First-principles data

We ran r²SCAN+rVV10 on a-Si22.4Al9.6B3.6O64.5 (remark: a learned potential made the glass) and found that its Born effective charge averaged over Al atoms is 2.68 e, its Born effective charge averaged over B atoms is 2.18 e, its Born effective charge averaged over O atoms is -1.63 e and its Born effective charge averaged over Si atoms is 3.20 e.

When amorphous Al53Y47 oxynitride with 39% N is calculated with r²SCAN+rVV10 (remark: a learned potential made the glass), the Born effective charge averaged over Al atoms is 2.54 e, the Born effective charge averaged over N atoms is -2.64 e, the Born effective charge averaged over O atoms is -2.30 e and the Born effective charge averaged over Y atoms is 3.62 e.

When amorphous In61Ga32Zn7 oxide is calculated with r²SCAN+rVV10 (remark: a learned potential made the glass), the Born effective charge averaged over Ga atoms is 2.94 e, the Born effective charge averaged over In atoms is 3.24 e, the Born effective charge averaged over O atoms is -2.09 e and the Born effective charge averaged over Zn atoms is 2.17 e.

When a-Si–La–B–O–N (29.7 at.% Si, 8.8 at.% La, 3.3 at.% B, 19.2 at.% O and 39 at.% N) is calculated with r²SCAN+rVV10 (remark: a learned potential made the glass), the Born effective charge averaged over B atoms is 1.91 e, the Born effective charge averaged over La atoms is 4.00 e, the Born effective charge averaged over N atoms is -2.47 e, the Born effective charge averaged over O atoms is -2.12 e and the Born effective charge averaged over Si atoms is 3.20 e.

When a-Hf–Si–O–N (30.6 at.% Hf, 7.7 at.% Si, 32.1 at.% O and 29.6 at.% N) is calculated with r²SCAN+rVV10 (remark: a learned potential made the glass), the Born effective charge averaged over Hf atoms is 4.86 e, the Born effective charge averaged over N atoms is -3.07 e, the Born effective charge averaged over O atoms is -2.59 e and the Born effective charge averaged over Si atoms is 3.49 e.

We ran r²SCAN+rVV10 on a-W13.2Pb11.8Te7.9O67.1 (remark: a learned potential made the glass) and found that its Born effective charge averaged over O atoms is -2.13 e, its Born effective charge averaged over Pb atoms is 3.45 e, its Born effective charge averaged over Te atoms is 4.13 e and its Born effective charge averaged over W atoms is 5.27 e.

When amorphous Ta92Nb8 oxide is calculated with r²SCAN+rVV10 (remark: a learned potential made the glass), the Born effective charge averaged over Nb atoms is 5.97 e, the Born effective charge averaged over O atoms is -2.49 e and the Born effective charge averaged over Ta atoms is 6.22 e.

We ran r²SCAN+rVV10 on a-Nb13.7Hf13.4Ta3.4O69.5 (remark: a learned potential made the glass) and found that its Born effective charge averaged over Hf atoms is 5.32 e, its Born effective charge averaged over Nb atoms is 5.83 e, its Born effective charge averaged over O atoms is -2.47 e and its Born effective charge averaged over Ta atoms is 5.93 e.

We ran r²SCAN+rVV10 on a-Hf20.7Si12.7O66.7 (remark: a learned potential made the glass) and found that its Born effective charge averaged over Hf atoms is 4.77 e, its Born effective charge averaged over O atoms is -2.15 e and its Born effective charge averaged over Si atoms is 3.54 e.

When a-Y₀.₈₆La₀.₀₈Al₀.₀₆Ox is calculated with r²SCAN+rVV10 (remark: a learned potential made the glass), the Born effective charge averaged over Al atoms is 2.66 e, the Born effective charge averaged over La atoms is 4.01 e, the Born effective charge averaged over O atoms is -2.44 e and the Born effective charge averaged over Y atoms is 3.69 e.

We ran r²SCAN+rVV10 on a-Ga12.4In11.6Sn8.4Zn7.6O60.2 (remark: a learned potential made the glass) and found that its Born effective charge averaged over Ga atoms is 2.98 e, its Born effective charge averaged over In atoms is 3.26 e, its Born effective charge averaged over O atoms is -2.07 e, its Born effective charge averaged over Sn atoms is 4.01 e and its Born effective charge averaged over Zn atoms is 2.18 e.

We ran r²SCAN+rVV10 on a-GeSiSe (atomic ratio Ge:Si:Se = 31:38:31) (remark: a learned potential made the glass) and found that its Born effective charge averaged over Ge atoms is 0.64 e, its Born effective charge averaged over Se atoms is -1.80 e and its Born effective charge averaged over Si atoms is 0.96 e.

We ran r²SCAN+rVV10 on amorphous Ta87La7Hf6 oxide (remark: a learned potential made the glass) and found that its Born effective charge averaged over Hf atoms is 5.40 e, its Born effective charge averaged over La atoms is 4.57 e, its Born effective charge averaged over O atoms is -2.49 e and its Born effective charge averaged over Ta atoms is 6.11 e.

When a-Si18.5Ge9.1Sr8.7O63.8 is calculated with r²SCAN+rVV10 (remark: a learned potential made the glass), the Born effective charge averaged over Ge atoms is 3.24 e, the Born effective charge averaged over O atoms is -1.71 e, the Born effective charge averaged over Si atoms is 3.16 e and the Born effective charge averaged over Sr atoms is 2.42 e.

We ran r²SCAN+rVV10 on a-Al29.2P7.7O63.1 (remark: a learned potential made the glass) and found that its Born effective charge averaged over Al atoms is 2.75 e, its Born effective charge averaged over O atoms is -1.71 e and its Born effective charge averaged over P atoms is 3.54 e.

When amorphous Ta50Ti24La15Nb11 oxide is calculated with r²SCAN+rVV10 (remark: a learned potential made the glass), the Born effective charge averaged over La atoms is 4.53 e, the Born effective charge averaged over Nb atoms is 6.17 e, the Born effective charge averaged over O atoms is -2.50 e, the Born effective charge averaged over Ta atoms is 6.15 e and the Born effective charge averaged over Ti atoms is 4.87 e.

We ran r²SCAN+rVV10 on a-Hf23.8Al8.3Mg4O64 (remark: a learned potential made the glass) and found that its Born effective charge averaged over Al atoms is 3.02 e, its Born effective charge averaged over Hf atoms is 4.82 e, its Born effective charge averaged over Mg atoms is 2.16 e and its Born effective charge averaged over O atoms is -2.32 e.

We ran r²SCAN+rVV10 on a-GeTeSe (atomic ratio Ge:Te:Se = 34:40:26) (remark: a learned potential made the glass) and found that its Born effective charge averaged over Ge atoms is 2.22 e, its Born effective charge averaged over Se atoms is -1.67 e and its Born effective charge averaged over Te atoms is -0.79 e.

When a-Ta23.8W4.2O72 is calculated with r²SCAN+rVV10 (remark: a learned potential made the glass), the Born effective charge averaged over O atoms is -2.45 e, the Born effective charge averaged over Ta atoms is 6.36 e and the Born effective charge averaged over W atoms is 5.87 e.

We ran r²SCAN+rVV10 on a-Zn37.5In10O52.5 (remark: a learned potential made the glass) and found that its Born effective charge averaged over In atoms is 3.14 e, its Born effective charge averaged over O atoms is -2.10 e and its Born effective charge averaged over Zn atoms is 2.10 e.

We ran r²SCAN+rVV10 on amorphous Si68Al18Ca14 oxynitride with 25% N (remark: a learned potential made the glass) and found that its Born effective charge averaged over Al atoms is 2.77 e, its Born effective charge averaged over Ca atoms is 2.40 e, its Born effective charge averaged over N atoms is -2.13 e, its Born effective charge averaged over O atoms is -1.82 e and its Born effective charge averaged over Si atoms is 3.15 e.

When a-Al32La8O60 is calculated with r²SCAN+rVV10 (remark: a learned potential made the glass), the Born effective charge averaged over Al atoms is 2.71 e, the Born effective charge averaged over La atoms is 3.95 e and the Born effective charge averaged over O atoms is -1.97 e.

We ran r²SCAN+rVV10 on a-La₀.₆₁Si₀.₂Hf₀.₁₄Ta₀.₀₅O₁.₇₂ (remark: a learned potential made the glass) and found that its Born effective charge averaged over Hf atoms is 4.69 e, its Born effective charge averaged over La atoms is 4.11 e, its Born effective charge averaged over O atoms is -2.37 e, its Born effective charge averaged over Si atoms is 3.19 e and its Born effective charge averaged over Ta atoms is 5.36 e.

We ran r²SCAN+rVV10 on a-La–Hf–O–N (28.2 at.% La, 10.4 at.% Hf, 57.7 at.% O and 3.7 at.% N) (remark: a learned potential made the glass) and found that its Born effective charge averaged over Hf atoms is 4.63 e, its Born effective charge averaged over La atoms is 4.11 e, its Born effective charge averaged over N atoms is -3.13 e and its Born effective charge averaged over O atoms is -2.65 e.